First-principles data

Mo4Se4TeS3 in Cm, No. 8, neutral selenium on the sulfur site (Se_S) (site 3 of 3), 24-atom supercell, referenced to the pure elements by r2SCAN+D3(BJ)-ATM => formation enthalpy 0.50 eV
hexagonal Na3Bi(10-10) slab in P63/mmc, No. 194, 9.4 Å thin film by LAK => vacuum work function 3.10 eV
ordered Sc0.5Al0.5N(010) slab in Pmmn, No. 59, 6.5 Å thin film by r2SCAN meta-GGA (remark: doubtful: it includes the strain energy of another functional's geometry) => surface energy 1.17 J/m2
sodium manganese antimonide NaMnSb in P4/nmm, No. 129, manganese-site iron (Fe_Mn), 1/8 substitution by DFT (PBEsol) => net spin magnetic moment per cell 0.982 μB, highest spin magnetic moment among all atomic sites 3.545 μB
Si6CGe5 in Pmm2, No. 25, silicon-site antimony (Sb_Si) (site 2 of 4), 1/12 substitution by rSCAN (remark: doubtful) => net spin magnetic moment per cell 0.424 μB, highest spin magnetic moment among all atomic sites 0.085 μB
tungsten molybdenum nitride W6MoN7 in P-6m2, No. 187, nitrogen-site chlorine (Cl_N) (site 2 of 4), 4.76% Cl substitution by r2SCAN meta-GGA => electronic density of states near the Fermi level (within about 0.4 eV) 0.483 states/eV per atom
ordered InBr0.25Cl0.75 in Cm, No. 8 by DFT-LDA => hole effective mass mh* harmonically averaged over directions 0.392 m0
TiSn2S3Se3 in P3m1, neutral Se-on-S antisite (site 2 of 3), 36-atom cell by r2SCAN+rVV10 => calculated largest Eg near the Fermi energy 0.452 eV, calculated gap between the highest occupied and lowest unoccupied levels 0.452 eV